crystal, space group, theory, bulk modulus [GPa]
Cu2Te3Ti, "Imm2, No. 44", r²SCAN+rVV10, 33